[DFT (r2SCAN)] Ru2TlAs2 [I4/mmm, No. 139]: average volume per atom = 22.0 Å^3/atom
[DFT (r2SCAN)] SrCa3Ni13 [R3m, No. 160]: average volume per atom = 14.8 Å^3/atom
[r2SCAN+rVV10] MgTiN2 [R-3m]: average volume per atom = 9.7 Å^3/atom
[DFT (r2SCAN)] Ag2TiTeO6 [R3, No. 146]: average volume per atom = 13.2 Å^3/atom